Calculated properties

Calculations on InMe3 adsorbed on GaN(0001), with H on three in four of the top Ga atoms (non-dissociative adsorption, θ = 0.95 nm⁻²) with r2SCAN+rVV10 (remark: the slab has an unscreened polarization field; at best metastable, as a reacted form is lower in r2SCAN+rVV10; a bond of the surface opens) yield a shortest C_ads–Ga_surf bond distance of 2.14 Å, a shortest In_ads–H_surf bond distance of 1.84 Å, a maximum change in In–C bond length upon adsorption of 0.172 Å and a maximum change in C–H bond length upon adsorption of 0.011 Å.